{"formula": "cubic IrNi", "sg": "Pm-3m", "xc": "HSE", "remark": "doubtful: a missing or small moment may come from starting with too little spin, or none", "heat of formation [eV atom⁻¹]": 0.23}
{"formula": "CdPbPAs", "sg": "R3m", "xc": "HSE", "remark": "doubtful: it includes the strain energy of another functional's geometry", "heat of formation [eV atom⁻¹]": 0.02}
{"formula": "tetragonal BaY2ZnSe5", "sg": "I4/mcm", "xc": "r²SCAN", "heat of formation [eV atom⁻¹]": -1.89}
{"formula": "tetragonal AgCu2InS4", "sg": "I-42m", "xc": "PET-OMat-S (machine-learned potential)", "heat of formation [eV atom⁻¹]": -0.29}
{"formula": "monoclinic Pb3SnSSe3", "sg": "Cm", "xc": "r²SCAN", "heat of formation [eV atom⁻¹]": -0.61}
{"formula": "LaYCu2O6", "sg": "R32", "xc": "r2SCAN+D3(BJ)", "heat of formation [eV atom⁻¹]": -2.26}
{"formula": "Sc2InS", "sg": "R3m", "xc": "mBEEF", "heat of formation [eV atom⁻¹]": -1.22}
{"formula": "monoclinic Rh4IrPtCu6", "sg": "Cm", "xc": "LDA", "remark": "doubtful: it includes the strain energy of another functional's geometry", "heat of formation [eV atom⁻¹]": 0.12}
{"formula": "tetragonal NiZn2Si", "sg": "I-4m2", "xc": "GGA-PBEsol", "heat of formation [eV atom⁻¹]": -0.09}
{"formula": "tetragonal TiRu2Sb", "sg": "P4/mmm", "xc": "WC", "remark": "doubtful: it includes the strain energy of another functional's geometry", "heat of formation [eV atom⁻¹]": -0.38}
{"formula": "TaVN2", "sg": "Pmma", "xc": "GGA-PBEsol", "heat of formation [eV atom⁻¹]": -1.14}
{"formula": "tetragonal AuCu5In2", "sg": "I4/mmm", "xc": "PBEsol+D3(BJ)", "heat of formation [eV atom⁻¹]": -0.01}
{"formula": "tetragonal DyCoSi", "sg": "P4/nmm", "xc": "PET-OMat-S (machine-learned potential)", "heat of formation [eV atom⁻¹]": -0.74}
{"formula": "monoclinic K2AuAgS2", "sg": "C2/m", "xc": "SevenNet-l3i5 (machine-learned potential)", "heat of formation [eV atom⁻¹]": -0.71}
{"formula": "monoclinic CaBi2SO3", "sg": "Cm", "xc": "SevenNet-0 (machine-learned potential)", "heat of formation [eV atom⁻¹]": -1.50}
{"formula": "orthorhombic Mg2SO", "sg": "Cmmm", "xc": "SCAN+rVV10", "heat of formation [eV atom⁻¹]": -2.24}